{"compound": "rhombohedral Al₄SiCN₄", "space_group": "R3m, rhombohedral", "method": "r²SCAN", "ρ_calc [g/cm^3]": 3.26, "E_coh [eV atom⁻¹]": 5.92}
{"compound": "NaScZr2N4", "space_group": "R-3m", "method": "r²SCAN", "shear modulus of elasticity [GPa]": 99, "Young's modulus E [GPa]": 243}
{"compound": "triclinic Ba₂La₂Bi₃", "space_group": "P1, triclinic", "method": "r²SCAN+rVV10", "E_form [eV atom⁻¹]": -1.2}
{"compound": "monoclinic KMg₂InO₄", "space_group": "P2/m, monoclinic", "system": "(001) face", "method": "band alignment in G0W0 (on r²SCAN's bands)", "remark": "about 3.5 eV more on a face of like energy", "G0W0 ionization potential of the most stable surface [eV]": 2.55, "G0W0 electron affinity [eV]": -2.57}